Simulation summary

HSE06 on r²SCAN geometries run on AlSb (F-43m) with Ge on 6.25% of the Sb sites (1.1×10²¹ cm⁻³), periodic array of neutral dopants, at the undoped r2SCAN+rVV10 lattice, no spin-orbit coupling (remark: this method missed its lab check) finished: calculated change in Eg on adding as many holes to the undoped host in jellium = 0.010 eV, hole optical mass in the jellium-doped pure host at equal carrier density = 0.437 mₑ, unscreened plasma energy Ep of the host crystal with the same hole density compensated by jellium instead of dopant ions = 1.84 eV
LAK on r²SCAN geometries run on cubic SrTiO₃ (Pm-3m) with H at 1.23% of the O positions and a dopant density of 6.2 × 10²⁰ /cm³, periodically repeated neutral dopants, lattice constants fixed at the undoped r2SCAN values, no SOC (remark: the same calculation in HSE06 missed its lab check) finished: calculated electron-induced band gap change in the pristine host (jellium model, equal carrier density) = 0.053 eV, optical mass m_opt with the donors replaced by host atoms and jellium at the same free-electron count = 0.750 mₑ, unscreened ωp of the jellium-compensated pristine host at equal electron concentration = 1.07 eV
LAK on r²SCAN geometries run on F-43m GaP with [Zn_Ga] = 1.5×10²¹ cm⁻³ (6.25% of Ga sites), periodically repeated neutral dopants, lattice constants fixed at the undoped r2SCAN values, no SOC (remark: the same calculation in HSE06 missed its lab check) finished: calculated change in Eg on adding as many holes to the undoped host in jellium = 0.042 eV, hole optical mass in the jellium-doped pure host at equal carrier density = 0.514 mₑ, unscreened plasma energy Ep of the host crystal with the same hole density compensated by jellium instead of dopant ions = 2.03 eV
TASK on r²SCAN geometries run on P-site-doped GaP (F-43m) with 7.7×10²⁰ S atoms per cm³ (3.12% of that sublattice), periodically repeated neutral dopants, lattice constants fixed at the undoped r2SCAN values, no SOC (remark: the same calculation in HSE06 missed its lab check) finished: calculated electron-induced band gap change in the pristine host (jellium model, equal carrier density) = -0.023 eV
TASK on r²SCAN geometries run on Ga:CdS in the wurtzite (P6₃mc) structure at [Ga] = 5.5×10²⁰ cm⁻³, i.e. 2.78% of the Cd sites, non-SOC calculation, ordered array of charge-neutral dopants, undoped r2SCAN+rVV10 cell parameters (remark: the same calculation in HSE06 missed its lab check) finished: calculated electron-induced band gap change in the pristine host (jellium model, equal carrier density) = -0.052 eV, optical gap widening in a charged cell of the undoped host with as many extra electrons and a uniform positive background = 0.924 eV, optical mass m_opt with the donors replaced by host atoms and jellium at the same free-electron count = 0.394 mₑ, unscreened ωp of the jellium-compensated pristine host at equal electron concentration = 1.39 eV
r2SCAN run on wurtzite CdS (P63mc) with I on 2.78% of the S sites (5.5×10²⁰ cm⁻³), periodic array of neutral dopants, at the undoped r2SCAN+rVV10 lattice, no spin-orbit coupling (remark: the same calculation in HSE06 missed its lab check) finished: calculated electron-induced band gap change in the pristine host (jellium model, equal carrier density) = -0.016 eV, optical gap widening in a charged cell of the undoped host with as many extra electrons and a uniform positive background = 1.077 eV, optical mass m_opt with the donors replaced by host atoms and jellium at the same free-electron count = 0.375 mₑ, unscreened ωp of the jellium-compensated pristine host at equal electron concentration = 1.43 eV